compound; space group; functional; remark; E_f [eV per atom]; lab value
K2SrGeCl6; R3; DFT (PBEsol); -; -1.81; -
Mg3Sb2O8; R-3m; SevenNet-l3i5 (machine-learned potential); -; -1.91; -
Mg3Ti3In2 intermetallic; Amm2; BEEF-vdW; doubtful: it includes the strain energy of another functional's geometry; 0.00; -
scandium silver silicide (ScAg2Si2); I4/mmm; DFT (LDA); doubtful: it includes the strain energy of another functional's geometry; -0.32; -
CaLuNi2As2; P-3m1; hybrid DFT (HSE06); doubtful: it includes the strain energy of another functional's geometry; -1.04; -
ScInSb2Te6; Imm2; DFT (r2SCAN); -; -0.35; -
zinc-blende GaAs; -; WC; doubtful: it includes the strain energy of another functional's geometry; -0.31; formation enthalpy = -17 kcal/mol (298 K)
potassium sodium lutetium fluoride (K2NaLuF6); I4/m; DFT (r2SCAN); -; -3.57; -
PtAg3 intermetallic; P6_3/mmc; DFT (r2SCAN); -; 0.00; -
Hf3FeCo2Pt6; C2/m; r2SCAN+rVV10; doubtful: it includes the strain energy of another functional's geometry; -0.83; -
calcium gold germanide (CaAuGe); P6_3/mmc; hybrid DFT (HSE06); doubtful: it includes the strain energy of another functional's geometry; -0.63; -
MgTiNi2 intermetallic; Fm-3m; DFT (PBEsol); -; -0.29; -
Bi2S2Te; I4/mmm; hybrid DFT (HSE06); -; -0.11; -
LaAuSe2; Pnnm; BEEF-vdW; -; -1.31; -
copper zinc chloride (CuZnCl3); Cmc2_1; PET-MAD-S 1.6+D3(BJ) (machine-learned potential); -; -1.03; -
Ru2Pt intermetallic; P-62m; DFT (PBEsol); -; 0.06; -